Computed values

* GdOH in P4/nmm: HSE06 total magnetic moment per atom 2.33 Bohr magnetons per atom
* AlCo2FeC in P4/mmm, #123, +2% biaxial strain parallel to (100), zero out-of-plane strain: HSE06 total magnetic moment per atom 1.01 Bohr magnetons per atom
* scheelite-type erbium vanadate: r2SCAN total magnetic moment per atom 0.50 Bohr magnetons per atom
* Al2Co3V in P4/mmm, #123: PBEsol total magnetic moment per atom 0.35 Bohr magnetons per atom
* GaCu3Hf2 in R-3m, #166: HSE06 total magnetic moment per atom 0.41 Bohr magnetons per atom
* ZnCoZrSc in P4mm, #99, [001], [100] shear strain component = +3%: r2SCAN total magnetic moment per atom 0.20 Bohr magnetons per atom
* Co6TiHfSc4 in I4/mmm, #139: PBEsol total magnetic moment per atom 0.18 Bohr magnetons per atom
* IrDySi3 in I4mm, #107: PBEsol+U+SOC total magnetic moment per atom 0.98 Bohr magnetons per atom
* CrIn2N3 in C2/m, #12: r2SCAN total magnetic moment per atom 0.00 Bohr magnetons per atom
* 1T-vanadium(IV) selenide, +1.6% (0001) biaxial strain: MN15-L total magnetic moment per atom 0.34 Bohr magnetons per atom
* MoAgNi2 in I-4m2, on the lattice of MoRuNi2: HSE06 total magnetic moment per atom 0.21 Bohr magnetons per atom
* InNiAu in F-43m, #216, in the AuAgIn lattice: LDA total magnetic moment per atom 0.00 Bohr magnetons per atom
* Ni2PtCo2 in C2/m, #12: optB88-vdW total magnetic moment per atom 1.00 Bohr magnetons per atom
* Co3Si in Pm-3m, #221, -0.75% (111) biaxial strain: LDA (VWN) total magnetic moment per atom 0.33 Bohr magnetons per atom
* Al3Cr in I4/mmm, #139: HSE06 (remark: not the ground state) total magnetic moment per atom 0.68 Bohr magnetons per atom
* Pt4Co in I4/mmm, #139: PBEsol+SOC total magnetic moment per atom 0.55 Bohr magnetons per atom
* HfCoPt2 in P4/mmm: HISS total magnetic moment per atom 0.34 Bohr magnetons per atom
* Mo3SnSe8 in R-3, #148: LDA total magnetic moment per atom 0.18 Bohr magnetons per atom
* B20 manganese silicide in P213, #198, +0.75% (001) biaxial strain: LDA total magnetic moment per atom 0.54 Bohr magnetons per atom; vs lab value: unstrained MnSi (B20, P213): saturation moment per atom = 0.2 μB (spontaneous moment per Mn; helimagnetic in zero field)
* Cd2HgMnS4 in R3m: rev-vdW-DF2 (remark: not the ground state) total magnetic moment per atom 0.62 Bohr magnetons per atom
* AuNiRu4 in P4/mmm, #123: LDA (remark: doubtful) total magnetic moment per atom 0.00 Bohr magnetons per atom
* Ga6PdNd in P4/mmm, #123: HSE06 total magnetic moment per atom 0.45 Bohr magnetons per atom
* RbGdS2 in R-3m, #166: PBEsol total magnetic moment per atom 1.75 Bohr magnetons per atom
* rhombohedral BiFeO3 in R3c: PBEsol total magnetic moment per atom 0.00 Bohr magnetons per atom; vs lab value: BiFeO3 (perovskite): saturation moment per atom = 0.01 μB (in a saturating field, 5 K, weak ferromagnetism of canted antiferromagnet, epitaxial film, SQUID magnetometry)
* LuMnNiGe2 in I-4m2: r2SCAN total magnetic moment per atom 0.81 Bohr magnetons per atom
* PdPtFe2 in P4/mmm, #123, +1.6% (001) biaxial strain: BLYP+SOC total magnetic moment per atom 1.64 Bohr magnetons per atom
* IrRh2Co in I-4m2, #119: rMS-RPBEl total magnetic moment per atom 0.62 Bohr magnetons per atom
* GaFe5 in C2/m, #12: PBEsol total magnetic moment per atom 1.82 Bohr magnetons per atom
* PdFe3C in Pm-3m, #221: HSE06 total magnetic moment per atom 2.03 Bohr magnetons per atom
* iron orthotantalate in F222, #22: vdW-DF-cx total magnetic moment per atom 0.00 Bohr magnetons per atom
* Cu4Ti3 in I4/mmm, #139, +2% (001) biaxial strain: BLYP total magnetic moment per atom 0.05 Bohr magnetons per atom
* ThCr2Si2-type Co2LaP2, at p = 6 GPa: r2SCAN total magnetic moment per atom 0.26 Bohr magnetons per atom; vs lab value: Co2LaP2 (tetragonal, I4/mmm) at ambient pressure: saturation moment per atom = 0.156 μB (magnetic measurement)